DFT results

Calculations on Pt2SSeTe2 [Pm, No. 6] ((001)-plane biaxial strain: +1%) with rev-vdW-DF2 yield a calculated energy gap of 0.00 eV.
Calculations on Ba2TiPbO6 [Amm2, No. 38] ((100)-plane biaxial strain: +3.6%) with PBE0 yield a calculated energy gap of 2.65 eV.